DFT results

Mg on In's site next to P on In's site in zinc-blende InP [F-43m] (charge +1, atom: In with 4 P at 2.54 to 2.67 Å, 4.1 Å from the defect) was studied in r2SCAN, where its net Bader charge on In in the ground state equals 0.82 e and its change in In Bader charge relative to the perfect crystal equals 0.00 e.
Within r2SCAN, Be on Ga's site next to Te on As's site in CuAu-I ordered InGaAs2 [P-4m2] (In and Ga in alternate (001) planes (the real alloy is mostly random), charge 0, atom: In with 3 As at 2.60 to 2.61 Å and 1 Te at 2.84 Å, 2.8 Å from the defect) is found to have a net Bader charge on In in the ground state of 0.70 e and a change in In Bader charge relative to the perfect crystal of -0.01 e.
Within r2SCAN, amorphous TiB2 with one Ti atom replaced by In (mean over sites) (remark: a learned potential made the glass) is found to have a Bader partial charge of indium of 0.64 e, a volume enclosed by the zero-flux surfaces around In of 15.1 Å^3, a local magnetic moment of In of 0 Bohr magnetons and a minimum interatomic distance to In of 2.38 Å.
Within r2SCAN, vacancy-assisted In migration in trigonal niobium subnitride [P-31m, no. 162] (on Nb's site, paired with a vacancy of Nb) is found to have a Bader charge on In in the most stable configuration of 0.28 e, a m_In, lowest-energy state of 0 Bohr magnetons, a ΔV_rel (ground state) of -0.3 Å^3, a minimum In-N distance in the ground state of 2.33 Å and a minimum In-Nb distance in the ground state of 2.93 Å.
free-standing defect-free h-BN monolayer with one In adatom, at 6% biaxial tensile strain (where it lands) was studied in r²SCAN+rVV10, where its Bader partial charge of indium equals 0.13 e, its Hirshfeld spin population of In, N↑ − N↓ equals 0.70 Bohr magnetons, its total magnetic moment equals 1 Bohr magnetons, its shortest In-N distance equals 2.82 Å and its shortest In-B distance equals 3.08 Å.
A surface In atom (bonded to 4 O, and to Cl of the adsorbate; 0.9 Å below the adsorbate-free surface's top heavy atom) beside reacted TaCl5 (split into Cl4Ta (on In and O) and Cl (on In)) on bare bixbyite In2O3(111) (coverage 0.56 per nm²) was studied in r²SCAN on r²SCAN+rVV10 geometries (remark: other products may be lower), where its net Bader charge of the indium atom in the ground state equals 1.85 e and its net Bader charge of the core-ionized indium atom, core-hole charge included equals 2.24 e.
The Li-In pair (Li(Zn)–In(Zn)) in wurtzite zinc monoxide [P63mc, no. 186] (charge 0, atom: In with 4 O at 2.02 to 2.10 Å, part of the defect) was studied in r2SCAN, where its net Bader charge on In in the ground state equals 1.80 e.
Within r²SCAN on r²SCAN+rVV10 geometries, an In atom (in C2H6In; bonded to 2 C, and to As of the surface) of the adsorbed product of the step InMe3 → InMe2* + Me* on pristine InAs (110) facet (coverage 0.64 per nm²) (remark: the product may have lower forms) is found to have a net Bader charge of the indium atom in the ground state of 1.06 e, a net Bader charge of the core-ionized indium atom, core-hole charge included of 1.26 e and an increase in the adsorbate's Bader electron population with the core hole (an overestimate of the charge transfer) of 0.51.